DFT results

Compound  Symmetry  Method  Remark  Magnetic moment per atom [μB/atom]
triclinic Hf7Ta(P2O7)8  P1  r²SCAN  the magnetic order is undecided  0.0
Dy3Sc2Te7  C2/m  r²SCAN  4f moments left out  0.0
triclinic Zr15SiO32  P1  r²SCAN  -  0.0
CdAl4Sb4S  I-4  r²SCAN+rVV10  -  0.0